{"compound": "Ru₂Cu₃PtAl₆", "space_group": "P4/mmm, no. 123", "method": "r²SCAN", "crystallographic density Dx [g/cm3]": 7.786, "nearest-neighbor distance averaged over all atoms [Å]": 2.573, "unit-cell parameter a [Å]": 3.040, "unit-cell parameter c [Å]": 17.30, "average distance from the Cu site to its 8 nearest neighbors [Å]": 2.598}
{"compound": "Sc₂HfNiCu₂Al₃", "space_group": "Cm, no. 8", "method": "r²SCAN", "crystallographic density Dx [g/cm3]": 6.138, "nearest-neighbor distance averaged over all atoms [Å]": 2.573, "unit-cell parameter a [Å]": 13.79, "length of lattice vector b [Å]": 7.022, "unit-cell parameter c [Å]": 6.901, "lattice parameter β (conventional cell) [deg]": 119.9}
{"compound": "Ni₉Cd₃CN₂", "space_group": "P3̄m1, no. 164", "method": "r²SCAN", "crystallographic density Dx [g/cm3]": 8.996, "nearest-neighbor distance averaged over all atoms [Å]": 2.060, "unit-cell parameter a [Å]": 5.403, "unit-cell parameter c [Å]": 6.612, "average distance from the Ni site to its 2 nearest neighbors [Å]": 1.910}
{"compound": "C15 CaPt2", "space_group": "Fd-3m", "measured": "a = 7.629 Å (C15 Cu2Mg type)", "method": "r²SCAN", "crystallographic density Dx [g/cm3]": 12.72, "nearest-neighbor distance averaged over all atoms [Å]": 2.864, "unit-cell parameter a [Å]": 7.660, "average distance from the Pt site to its 6 nearest neighbors [Å]": 2.708}
{"compound": "Zn₅Mn₂Sb", "space_group": "I4mm, no. 107", "method": "r²SCAN", "remark": "not the ground state", "crystallographic density Dx [g/cm3]": 7.077, "nearest-neighbor distance averaged over all atoms [Å]": 2.704, "unit-cell parameter a [Å]": 4.036, "unit-cell parameter c [Å]": 16.09, "average distance from the Zn site to its 12 nearest neighbors [Å]": 2.880}
{"compound": "Hg5SeTe4", "space_group": "I-4m2", "method": "r²SCAN", "crystallographic density Dx [g/cm3]": 7.696, "nearest-neighbor distance averaged over all atoms [Å]": 2.804, "unit-cell parameter a [Å]": 4.612, "unit-cell parameter c [Å]": 32.31, "average distance from the Hg site to its 4 nearest neighbors [Å]": 2.816}
{"compound": "MgNa₂SnSe₄", "space_group": "I4̄, no. 82", "method": "r²SCAN", "crystallographic density Dx [g/cm3]": 3.561, "nearest-neighbor distance averaged over all atoms [Å]": 2.633, "unit-cell parameter a [Å]": 6.802, "unit-cell parameter c [Å]": 10.18, "average distance from the Na site to its 4 nearest neighbors [Å]": 2.914}
{"compound": "2H-ZnS", "system": "wurtzite input cell", "measured": "density = 4.09 g/cm³ (wurtzite 2H, X-ray density), a = 3.814, c = 6.258 Å (wurtzite, metastable phase, stable above 1020 C)", "method": "r²SCAN", "crystallographic density Dx [g/cm3]": 4.130, "nearest-neighbor distance averaged over all atoms [Å]": 2.334, "unit-cell parameter a [Å]": 3.806, "unit-cell parameter c [Å]": 6.246, "shortest interatomic distance involving Zn [Å]": 2.334}
{"compound": "Ni₂AuIn₂", "space_group": "P3m1, no. 156", "method": "GGA-PBEsol", "crystallographic density Dx [g/cm3]": 10.89, "nearest-neighbor distance averaged over all atoms [Å]": 2.561, "unit-cell parameter a [Å]": 4.284, "unit-cell parameter c [Å]": 5.219, "average distance from the Au site to its 11 nearest neighbors [Å]": 2.816}
{"compound": "SrZnTi₂N₄", "space_group": "P4mm, no. 99", "method": "HSE06", "crystallographic density Dx [g/cm3]": 4.753, "nearest-neighbor distance averaged over all atoms [Å]": 1.967, "unit-cell parameter a [Å]": 3.760, "unit-cell parameter c [Å]": 7.530, "average distance from the Zn site to its 5 nearest neighbors [Å]": 2.553}
{"compound": "MoCo3Si5", "space_group": "P3m1", "method": "r²SCAN", "crystallographic density Dx [g/cm3]": 5.837, "nearest-neighbor distance averaged over all atoms [Å]": 2.301, "unit-cell parameter a [Å]": 3.772, "unit-cell parameter c [Å]": 9.537, "average distance from the Co site to its 8 nearest neighbors [Å]": 2.336}
{"compound": "Hg2SnSiP4", "space_group": "Fmm2", "method": "r²SCAN", "crystallographic density Dx [g/cm3]": 6.009, "nearest-neighbor distance averaged over all atoms [Å]": 2.374}
{"compound": "SrNiPdSn₂", "space_group": "P4/nmm, no. 129", "method": "r²SCAN", "crystallographic density Dx [g/cm3]": 7.336, "nearest-neighbor distance averaged over all atoms [Å]": 2.795, "unit-cell parameter a [Å]": 4.535, "unit-cell parameter c [Å]": 10.79, "average distance from the Pd site to its 5 nearest neighbors [Å]": 2.727}
{"compound": "Ba₂Cu₂Cd₂Te₅", "space_group": "P1, no. 1", "system": "P1-ordered, unlike-pair fraction 59%", "method": "GGA-PBEsol", "crystallographic density Dx [g/cm3]": 6.293, "nearest-neighbor distance averaged over all atoms [Å]": 2.773, "unit-cell parameter a [Å]": 7.635, "length of lattice vector b [Å]": 9.114, "unit-cell parameter c [Å]": 10.88}
{"compound": "Hf₄CAs", "space_group": "I4₁md, no. 109", "method": "r²SCAN", "crystallographic density Dx [g/cm3]": 11.29, "nearest-neighbor distance averaged over all atoms [Å]": 2.299, "unit-cell parameter a [Å]": 8.036, "unit-cell parameter c [Å]": 7.297, "average distance from the As site to its 6 nearest neighbors [Å]": 2.597}
{"compound": "vacancy-ordered double perovskite Rb₂SnCl₆", "measured": "a = 10.12 Å (K2PtCl6 type (J11))", "method": "GGA-PBEsol", "crystallographic density Dx [g/cm3]": 3.272, "nearest-neighbor distance averaged over all atoms [Å]": 2.691, "unit-cell parameter a [Å]": 10.07, "average distance from the Rb site to its 12 nearest neighbors [Å]": 3.559}
{"compound": "W₂CrTe₄Se₂", "space_group": "P3m1, no. 156", "method": "r2SCAN+rVV10", "crystallographic density Dx [g/cm3]": 8.096, "nearest-neighbor distance averaged over all atoms [Å]": 2.656, "unit-cell parameter a [Å]": 3.512, "unit-cell parameter c [Å]": 20.89, "average distance from the Te site to its 3 nearest neighbors [Å]": 2.721}
{"compound": "Mn2N", "space_group": "P42/mnm", "measured": "Mn2N (phase not stated): density = 6.572 g/cm³ (X-ray density)", "method": "r²SCAN", "crystallographic density Dx [g/cm3]": 6.462, "nearest-neighbor distance averaged over all atoms [Å]": 1.967, "unit-cell parameter a [Å]": 4.712, "unit-cell parameter c [Å]": 2.867, "average distance from the Mn site to its 3 nearest neighbors [Å]": 1.973}
{"compound": "Al₄As₃N", "space_group": "Pm3̄m, no. 221", "method": "r²SCAN", "crystallographic density Dx [g/cm3]": 4.517, "nearest-neighbor distance averaged over all atoms [Å]": 2.516, "unit-cell parameter a [Å]": 5.032, "average distance from the Al site to its 6 nearest neighbors [Å]": 2.516}
{"compound": "Pt₁₀CoNi", "space_group": "P2/m, no. 10", "method": "r²SCAN", "remark": "not the ground state", "crystallographic density Dx [g/cm3]": 19.09, "nearest-neighbor distance averaged over all atoms [Å]": 2.657, "unit-cell parameter a [Å]": 5.416, "length of lattice vector b [Å]": 4.703, "unit-cell parameter c [Å]": 7.190, "lattice parameter β (conventional cell) [deg]": 100.8}
{"compound": "Hf6WSi", "space_group": "Pm-3", "method": "r²SCAN", "crystallographic density Dx [g/cm3]": 13.40, "nearest-neighbor distance averaged over all atoms [Å]": 2.773, "unit-cell parameter a [Å]": 5.417, "average distance from the Hf site to its 14 nearest neighbors [Å]": 3.148}
{"compound": "Mg₂CdAuZn₄", "space_group": "Pm, no. 6", "method": "r²SCAN", "crystallographic density Dx [g/cm3]": 7.152, "nearest-neighbor distance averaged over all atoms [Å]": 2.618, "unit-cell parameter a [Å]": 4.285, "length of lattice vector b [Å]": 6.966, "unit-cell parameter c [Å]": 5.266, "lattice parameter β (conventional cell) [deg]": 113.8}
{"compound": "Ba₂SO", "space_group": "Cc, no. 9", "method": "HSE06", "crystallographic density Dx [g/cm3]": 4.635, "nearest-neighbor distance averaged over all atoms [Å]": 2.649, "unit-cell parameter a [Å]": 8.542, "length of lattice vector b [Å]": 14.90, "unit-cell parameter c [Å]": 7.949, "lattice parameter β (conventional cell) [deg]": 113.9}
{"compound": "Nb₅W₄Co", "space_group": "P4/mmm, no. 123", "method": "r²SCAN", "remark": "not the ground state; doubtful", "crystallographic density Dx [g/cm3]": 12.80, "nearest-neighbor distance averaged over all atoms [Å]": 2.759, "unit-cell parameter a [Å]": 3.210, "unit-cell parameter c [Å]": 15.86, "average distance from the Co site to its 8 nearest neighbors [Å]": 2.707}
{"compound": "In₂AlSb₃", "space_group": "Imm2, no. 44", "method": "r²SCAN", "crystallographic density Dx [g/cm3]": 5.189, "nearest-neighbor distance averaged over all atoms [Å]": 2.729, "unit-cell parameter a [Å]": 4.546, "length of lattice vector b [Å]": 13.63, "unit-cell parameter c [Å]": 6.425, "average distance from the Sb site to its 4 nearest neighbors [Å]": 2.784}
{"compound": "Cs2NaScCl6 double perovskite", "space_group": "Fm-3m", "system": "+1% biaxial strain in the (001) plane", "method": "HSE06", "crystallographic density Dx [g/cm3]": 3.007, "nearest-neighbor distance averaged over all atoms [Å]": 2.777, "min. Sc–1NN distance [Å]": 2.490, "d_max from Sc to its first coordination shell [Å]": 2.502, "strain along the (001) plane normal [%]": -0.624}
{"compound": "CuNiO₂", "space_group": "C2/m, no. 12", "method": "GGA-PBEsol", "crystallographic density Dx [g/cm3]": 6.331, "nearest-neighbor distance averaged over all atoms [Å]": 1.845, "unit-cell parameter a [Å]": 4.958, "length of lattice vector b [Å]": 2.906, "unit-cell parameter c [Å]": 5.858, "lattice parameter β (conventional cell) [deg]": 106.6}
{"compound": "ZrFe₂Sb", "space_group": "P6₃/mmc, no. 194", "method": "r²SCAN", "remark": "not the ground state", "crystallographic density Dx [g/cm3]": 7.957, "nearest-neighbor distance averaged over all atoms [Å]": 2.582, "unit-cell parameter a [Å]": 4.401, "unit-cell parameter c [Å]": 8.080, "average distance from the Fe site to its 11 nearest neighbors [Å]": 2.794}
{"compound": "Cs2MgSnS4", "space_group": "I-42m", "method": "GGA-PBEsol", "crystallographic density Dx [g/cm3]": 3.858, "nearest-neighbor distance averaged over all atoms [Å]": 2.678, "unit-cell parameter a [Å]": 8.251, "unit-cell parameter c [Å]": 6.790, "average distance from the S site to its 2 nearest neighbors [Å]": 2.471}
{"compound": "InGeTe₂", "space_group": "P4/mmm, no. 123", "method": "r²SCAN", "crystallographic density Dx [g/cm3]": 6.457, "nearest-neighbor distance averaged over all atoms [Å]": 3.042}
{"compound": "Ni3PO7", "space_group": "R3m", "method": "GGA-PBEsol", "remark": "not the ground state; doubtful", "crystallographic density Dx [g/cm3]": 4.607, "nearest-neighbor distance averaged over all atoms [Å]": 1.678, "unit-cell parameter a [Å]": 7.852, "unit-cell parameter c [Å]": 6.461, "average distance from the Ni site to its 5 nearest neighbors [Å]": 1.882}
{"compound": "Ni₇Sb", "space_group": "Fm3̄m, no. 225", "method": "r²SCAN", "crystallographic density Dx [g/cm3]": 9.520, "nearest-neighbor distance averaged over all atoms [Å]": 2.542, "unit-cell parameter a [Å]": 7.189, "average distance from the Ni site to its 12 nearest neighbors [Å]": 2.542}